Simulation summary

According to r²SCAN+rVV10, tetragonal Ca₄Cd₃Pb (I4/mmm) has a B_0 of 38 GPa.